SrCaZr2O6 [Imm2], at 15 GPa by revPBE -> calculated band gap 4.0 eV
Pb2HfTiO6 [Pmm2] by WC -> calculated band gap 2.3 eV